Calculated properties

We ran HSE06 on Ta substituting for Hf (Ta_Hf) in GeHfO₃ (space group R3m, no. 160) (1 in 9) and found that its theoretical largest gap near EF is 3.061 eV, its theoretical HOMO-LUMO energy gap ΔEHL is 1.675 eV, its net spin magnetisation per cell is 1 Bohr magnetons and its largest atomic spin magnetic moment is 0.424 Bohr magnetons.

When Ba₂ScP₂ (space group C2/c, no. 15) is calculated with HSE03, the density of states N(E) averaged over approximately EF ± 0.4 eV is 0.557 states/eV per atom.

We ran rVV10 on Al substituting for Mo (Al_Mo) in MoVS₂Se₂ (space group P6̄m2, no. 187) (1 in 4) and found that its density of states N(E) averaged over approximately EF ± 0.4 eV is 0.578 states/eV per atom, its spin polarization around the Fermi energy is -19.18 %, its net spin magnetisation per cell is 3.134 Bohr magnetons and its largest atomic spin magnetic moment is 0.748 Bohr magnetons.

We ran GAM on Nb₂CSe₂ (space group P3̄m1, no. 164) (remark: doubtful: it includes the strain energy of another functional's geometry) and found that its formation energy from the elements is -0.3 eV per atom.

When a neutral Mg vacancy in Mg2LaCo9 (space group C2/m) (36-atom cell) is calculated with r2SCAN, the density of states N(E) averaged over approximately EF ± 0.4 eV is 0.844 states/eV per atom, the spin polarization around the Fermi energy is -63.79 %, the net spin magnetisation per cell is 42.64 Bohr magnetons and the largest atomic spin magnetic moment is 1.884 Bohr magnetons.

We ran r2SCAN on Li substituting for Zn (Li_Zn) in ordered Mg₀.₅Zn₀.₅O (space group I4̄2d, no. 122) (under +0.75% of biaxial strain in the (001) plane, 25% Li) and found that its net spin magnetisation per cell is 1 Bohr magnetons and its largest atomic spin magnetic moment is 0.145 Bohr magnetons.

We ran PBEsol on a neutral Ge-on-Si antisite in CaIr2SiGe (space group P4/nmm) (30-atom cell) and found that its density of states N(E) averaged over approximately EF ± 0.4 eV is 0.438 states/eV per atom.

In the lab, undoped In0.5Ga0.25Al0.25P (alloy, F-43m) shows a band gap of 2.25 eV (disordered alloy, at direct-indirect crossover composition). We ran HSE06 on Si substituting for P (Si_P) (next to 2 Ga and 2 In) in ordered In₀.₅Ga₀.₂₅Al₀.₂₅P (space group Amm2, no. 38) (1 in 24) and found that its theoretical largest gap near EF is 1.750 eV and its theoretical HOMO-LUMO energy gap ΔEHL is 0.000 eV.

When the (11-20) surface of K2AgAuTe2 (space group P-6m2) (7.0 Å film) is calculated with r2SCAN, the average nearest-neighbor distance is 2.890 Å, the film thickness measured between the outermost atomic centers is 5.181 Å and the shortest interatomic contact is 2.613 Å.

When the (112̄0) face of Hf₃ZrCN₂ (space group R3m, no. 160) (8.0 Å film) is calculated with r2SCAN, the average nearest-neighbor distance is 2.144 Å, the film thickness measured between the outermost atomic centers is 6.573 Å and the shortest interatomic contact is 2.018 Å.

We ran HSE06+D3(BJ) on a neutral Cu interstitial in PbCdBr2I2 (space group C2/m) (36-atom cell, from the pure elements) (remark: doubtful: it includes the strain energy of another functional's geometry) and found that its formation energy E_f is 2.3 eV.

When the (100) surface of In2Ga2AlN5 (space group C2) (7.4 Å film) is calculated with PBEsol, the IP is 4.3 eV.

We ran r2SCAN on Ni₃Ag₃Au₂In₁₆ (space group I222, no. 23) and found that its average distance from Ni to its 10 nearest neighbors is 2.820 Å.

When the (110) face of Mg₃AuZn₂ (space group P4/mmm, no. 123) (4.7 Å film) is calculated with WC (remark: doubtful), the density of states N(E) averaged over approximately EF ± 0.2 eV is 0.407 states/eV per atom.

We ran r2SCAN+rVV10 on Ga substituting for V in tetragonal LaVO4 (space group I41/amd) (1 in 6) and found that its substitutional energy is 8.1 eV.

We ran r2SCAN on the (100) face of LaRhPtAl₂ (space group P4/nmm, no. 129) (4.3 Å film) and found that its workfunction is 2.7 eV.

We ran PBEsol on the (001) face of Nb₂W (space group I4/mmm, no. 139) (19.4 Å film) and found that its density of states N(E) averaged over approximately EF ± 0.2 eV is 1.054 states/eV per atom.

When CrIrCo₂ (space group Cmcm, no. 63) is calculated with PBEsol, the total magnetic moment per atom is 0.1 μB per atom.

We ran PBEsol on MgCu3Ga2 (space group P63/mmc) and found that its density of states N(E) averaged over approximately EF ± 0.4 eV is 0.286 states/eV per atom.

We ran PBEsol on AgRh3Ni4Pt (space group Cm) and found that its formation energy from the elements is 0.1 eV per atom.

When a neutral Sc vacancy in YScAlInN4 (space group P2/m) (32-atom cell, from the pure elements) is calculated with rSCAN (remark: doubtful: it includes the strain energy of another functional's geometry), the formation energy E_f is 9.2 eV.

When Ta₃Cd₂ (space group I4/mmm, no. 139) is calculated with r2SCAN, the a-axis lattice constant is 3.391 Å, the unit-cell parameter c is 16.70 Å, the mass per unit volume is 13.27 g/cc, the average nearest-neighbor distance is 2.855 Å and the average distance from Ta to its 8 nearest neighbors is 2.858 Å.

We ran HISS on Hf₉BiSi₅ (space group Cmmm, no. 65) (close pair) and found that its density of states N(E) averaged over approximately EF ± 0.4 eV is 0.411 states/eV per atom.

When Sc₂TaB₂ (space group C2/c, no. 15) is calculated with r2SCAN+D3(BJ)-ATM, the density of states N(E) averaged over approximately EF ± 0.4 eV is 0.682 states/eV per atom.